At the HSE level, Zn4PtPd12La6 [Amm2] (two dopants in close proximity) shows a density of states within about 0.4 eV of the Fermi level of 0.324 states/eV per atom.
At the r²SCAN+rVV10+SOC level, Y8Ge5Te [I-4] shows a density of states within about 0.4 eV of the Fermi level of 0.665 states/eV per atom.
At the r²SCAN level, a neutral vacant Rh site (Va_Rh) in Rh4LaMg [F-43m] (supercell of 24 atoms) shows a density of states within about 0.4 eV of the Fermi level of 0.847 states/eV per atom.
According to r²SCAN, a neutral Al vacancy (14-fold site) in CoNi2Cu3Al6 [Cmmm] (24-atom cell) has a density of states within about 0.4 eV of the Fermi level of 0.345 states/eV per atom, a spin polarisation near the Fermi level of -7.47 %, a net spin moment of the cell of 1.795 μB and a largest spin moment on one atom of 0.965 μB.
According to r²SCAN, a neutral native Zr interstitial (Zr_i) in In3ZrHf3 [P63/m] (supercell of 28 atoms) has a density of states within about 0.4 eV of the Fermi level of 0.671 states/eV per atom.
According to HSE12s, Pd6CuZn2 [Fmmm] has a density of states within about 0.4 eV of the Fermi level of 0.291 states/eV per atom.
According to r²SCAN, a Pd dopant on a Ni site (Pd_Ni) in Zn2NiFe [P4/mmm] (1/8 substitution) has a density of states within about 0.4 eV of the Fermi level of 0.486 states/eV per atom, a spin polarisation near the Fermi level of -37.48 %, a net spin moment of the cell of 20.12 μB and a largest spin moment on one atom of 2.832 μB.
At the N12 level, neutral O in an interstitial position (O_i) in Zn5Au7La [C2] (supercell of 26 atoms) shows a density of states within about 0.4 eV of the Fermi level of 0.330 states/eV per atom.
According to GGA-PBEsol, a W dopant on a Nb site (W_Nb) in Mo5Nb [C2/m] (1/6 substitution) has a density of states within about 0.4 eV of the Fermi level of 0.578 states/eV per atom.
At the r²SCAN+SOC level, a neutral In antisite on the Pd site (In_Pd) (site 1 of 6) in In4AuPd15 [P4/mmm] (supercell of 40 atoms) (remark: doubtful) shows a density of states within about 0.4 eV of the Fermi level of 0.654 states/eV per atom.
At the r²SCAN level, Ag3PdBa2Sb4 [P-4m2] shows a density of states within about 0.4 eV of the Fermi level of 0.410 states/eV per atom.
At the revTPSS level, a neutral Rh antisite on the Pt site (Rh_Pt) in PtRhFe4 [F-43m] (supercell of 24 atoms) shows a density of states within about 0.4 eV of the Fermi level of 1.101 states/eV per atom, a spin polarisation near the Fermi level of 11.13 %, a net spin moment of the cell of 45.83 μB and a largest spin moment on one atom of 2.527 μB.
At the optB88-vdW level, a Mo dopant on a W site (Mo_W) (site 1 of 3) in W3NbSe6Te2 [Pm] (1/6 substitution) shows a density of states within about 0.4 eV of the Fermi level of 0.310 states/eV per atom.
At the r²SCAN level, a neutral Pt-on-Ga antisite in BaPt2Ga2 [I4/mmm] (25-atom cell) shows a density of states within about 0.4 eV of the Fermi level of 0.493 states/eV per atom.
At the GGA-PBEsol level, NiAu2Ga2 [P3m1] shows a density of states within about 0.4 eV of the Fermi level of 0.415 states/eV per atom.
At the optB88-vdW level, a neutral vacant Rh site (Va_Rh) in GaRhMg4 [I4/mcm] (supercell of 24 atoms) shows a density of states within about 0.4 eV of the Fermi level of 0.386 states/eV per atom.
According to GGA-PBEsol, a neutral Mo antisite on the Ni site (Mo_Ni) (site 2 of 2) in Ni2PtMo [Pnma] (supercell of 32 atoms) has a density of states within about 0.4 eV of the Fermi level of 0.806 states/eV per atom.
According to SG4, neutral H in an interstitial position (H_i) in ZnAg2Ca3 [Cmmm] (supercell of 24 atoms) has a density of states within about 0.4 eV of the Fermi level of 0.655 states/eV per atom.
At the HSE level, a Pb dopant on a Sb site (Pb_Sb) (4-fold site) in Cu4Ba2GeSb3 [C222] (1/9 substitution) shows a density of states within about 0.4 eV of the Fermi level of 0.294 states/eV per atom.
According to r²SCAN, a Se dopant on a N site (Se_N) in MnN [Fm-3m] (1/16 substitution) (remark: not the ground state) has a density of states within about 0.4 eV of the Fermi level of 0.470 states/eV per atom, a spin polarisation near the Fermi level of 18.29 %, a net spin moment of the cell of 55.03 μB and a largest spin moment on one atom of 3.479 μB.
At the GGA-PBEsol level, NiNa2H4 [I4/mmm] shows a density of states within about 0.4 eV of the Fermi level of 0.153 states/eV per atom.
At the GGA-PBEsol level, an Ag dopant on a Pt site (Ag_Pt) (next to 4 Co and 8 Fe) in Pt3CoFe4 [C2/m] (1/12 substitution) shows a density of states within about 0.4 eV of the Fermi level of 0.898 states/eV per atom, a spin polarisation near the Fermi level of -34.52 %, a net spin moment of the cell of 53.79 μB and a largest spin moment on one atom of 2.798 μB.
According to r²SCAN, Co3Pd2 [P-6m2] has a density of states within about 0.4 eV of the Fermi level of 0.871 states/eV per atom, a spin polarisation near the Fermi level of -69.54 % and a largest spin moment on one atom of 2.242 μB.
According to GAM, a Li dopant on a Mg site (Li_Mg) (4-fold site) in Ag4YMg6 [P-6m2] (1/18 substitution) has a density of states within about 0.4 eV of the Fermi level of 0.435 states/eV per atom.
According to WC, AgPd3Ca2 [R-3m] has a density of states within about 0.4 eV of the Fermi level of 0.424 states/eV per atom.
At the DFT-LDA level, Sn substituting for Ge (next to 3 Ir) in Mg4IrPdGe2 [P-6m2] (25% Sn) shows a density of states within about 0.4 eV of the Fermi level of 0.213 states/eV per atom.
According to HSE, a Nb dopant on a Zr site (Nb_Zr) in Ni2ZrSi2 [I4/mmm] (1/5 substitution) has a density of states within about 0.4 eV of the Fermi level of 0.398 states/eV per atom.
According to r²SCAN+rVV10, In8FeLa2 [P4/mmm] (remark: not the ground state) has a density of states within about 0.4 eV of the Fermi level of 0.482 states/eV per atom, a spin polarisation near the Fermi level of -13.23 % and a largest spin moment on one atom of 2.608 μB.
At the r²SCAN+SOC level, Sn4ZnCu3Sr2 [C222] shows a density of states within about 0.4 eV of the Fermi level of 0.333 states/eV per atom.
According to HSE, Zn7Cu2La3 [C2/m] has a density of states within about 0.4 eV of the Fermi level of 0.496 states/eV per atom.
According to HSE, Al5Co2Rh2Ru [Cm] has a density of states within about 0.4 eV of the Fermi level of 0.134 states/eV per atom.
At the r²SCAN level, an As dopant on an Au site (As_Au) in A15 AuTa3 (1/8 substitution) shows a density of states within about 0.4 eV of the Fermi level of 0.970 states/eV per atom.